Calculated properties

- alpha-aluminum(III) oxide, gallium substitutional on aluminum neighboring a nitrogen substitutional on oxygen, charge 0, spin 1/2, about C1 symmetry, nucleus: Al with 5 O at 1.84 to 2.02 Å and 1 N at 2.03 Å, 2.03 Å from the atom with the most spin: DD-PBE0 on HSE06 geometries (remark: the isotropic part lacks core polarization) ²⁷Al isotropic hyperfine coupling constant 3.00 MHz, ²⁷Al anisotropic hyperfine constant b (A∥ = a + 2b) 3.65 MHz
- aluminium nitride, oxygen substitutional on nitrogen neighboring a zirconium substitutional on aluminum, charge -1, spin 1/2, about Cs symmetry, nucleus: Al with 4 N at 1.88 to 1.90 Å, 5.32 Å from the atom with the most spin, mean of 2 alike: DD-PBE0 on HSE06 geometries (remark: the isotropic part lacks core polarization) ²⁷Al isotropic hyperfine coupling constant 14.3 MHz, ²⁷Al anisotropic hyperfine constant b (A∥ = a + 2b) 0.89 MHz